Calculated properties

formula; space group; theory; c44 [GPa]; VRH Poisson's ratio; vL (polycrystal) [km/s]; polycrystalline transverse sound velocity [km/s]; Debye temperature derived from elastic moduli [K]
MgSc3Ru6Ni2; R3m; PET-OMat-S (machine-learned potential); 60.11; 0.364; 5.522; 2.551; 342.4
Hf2Ti2IrCu; P4/mmm; PET-MAD-S 1.6 (machine-learned potential); 96.94; 0.304; 4.413; 2.342; 303.3